Computed values

LDA on r²SCAN+rVV10 geometries gives a free-standing (10-11) film of 6 cation layers cut from hexagonal (P-3m1) La2O3 (hkl for a 3.9 × 3.9 × 6.1 Å cell, 2×1 in-plane cell, +5 H2O per face per 55 Å²) (remark: not checked against measurements) a relative energy with respect to bulk hexagonal P-3m1 and gas-phase H2O at 0 K of -330.5 meV per cation.